First-principles data

Formula	Space group	Method	Result
Ge13Si16P3	P1	DFT (r2SCAN)	states at the Fermi level per eV per atom of its element (Ge 4s) 0.069; states at the Fermi level per eV per atom of its element (Ge 4p) 0.12; states at the Fermi level per eV per atom of its element (Si 3p) 0.14; states at the Fermi level per eV per atom of its element (P 3p) 0.17
Mg2RhAu6	C2/m	DFT (r2SCAN)	states at the Fermi level per eV per atom of its element (Rh 4d) 0.87; states at the Fermi level per eV per atom of its element (Au 5d) 0.082
Co4NiGa5	P4/mmm	DFT (r2SCAN)	states at the Fermi level per eV per atom of its element (Co 3d) 0.48; states at the Fermi level per eV per atom of its element (Ni 3d) 0.45; states at the Fermi level per eV per atom of its element (Ga 4s) 0.018; states at the Fermi level per eV per atom of its element (Ga 4p) 0.13
PtCuZnGa	F-43m	DFT (r2SCAN)	states at the Fermi level per eV per atom of its element (Pt 5d) 0.23; states at the Fermi level per eV per atom of its element (Cu 3d) 0.085; states at the Fermi level per eV per atom of its element (Zn 3d) 0.010; states at the Fermi level per eV per atom of its element (Ga 4s) 0.077; states at the Fermi level per eV per atom of its element (Ga 4p) 0.38
Ti3NiPd3As4	Pm	DFT (r2SCAN)	states at the Fermi level per eV per atom of its element (Ti 3d) 0.38; states at the Fermi level per eV per atom of its element (Ni 3d) 0.19; states at the Fermi level per eV per atom of its element (Pd 4d) 0.080; states at the Fermi level per eV per atom of its element (As 4s) 0.004; states at the Fermi level per eV per atom of its element (As 4p) 0.073
BaMg2Ag2	I4/mmm	DFT (r2SCAN)	states at the Fermi level per eV per atom of its element (Ba 5d) 0.92; states at the Fermi level per eV per atom of its element (Ag 4d) 0.031
Hf2TiSi2	P4/mbm	DFT (r2SCAN)	states at the Fermi level per eV per atom of its element (Hf 5d) 0.40; states at the Fermi level per eV per atom of its element (Ti 3d) 0.80; states at the Fermi level per eV per atom of its element (Si 3p) 0.062
Fe2Pd8Ge	C2/m	DFT (r2SCAN)	states at the Fermi level per eV per atom of its element (Fe 3d) 0.79; states at the Fermi level per eV per atom of its element (Pd 4d) 0.28; states at the Fermi level per eV per atom of its element (Ge 4s) 0.078; states at the Fermi level per eV per atom of its element (Ge 4p) 0.38
Pd6Au5In	Immm	DFT (r2SCAN)	states at the Fermi level per eV per atom of its element (Pd 4d) 0.24; states at the Fermi level per eV per atom of its element (Au 5d) 0.12; states at the Fermi level per eV per atom of its element (In 5s) 0.11; states at the Fermi level per eV per atom of its element (In 5p) 0.25
ScHfNiRh	F-43m	DFT (r2SCAN)	states at the Fermi level per eV per atom of its element (Sc 3d) 0.54; states at the Fermi level per eV per atom of its element (Hf 5d) 0.83; states at the Fermi level per eV per atom of its element (Ni 3d) 0.63; states at the Fermi level per eV per atom of its element (Rh 4d) 0.42
Y2Al3	Cmce	DFT (r2SCAN)	states at the Fermi level per eV per atom of its element (Y 4d) 1.07; states at the Fermi level per eV per atom of its element (Al 3p) 0.35
WPt2Au	P4/mmm	DFT (r2SCAN)	states at the Fermi level per eV per atom of its element (W 5d) 0.75; states at the Fermi level per eV per atom of its element (Pt 5d) 0.37; states at the Fermi level per eV per atom of its element (Au 5d) 0.15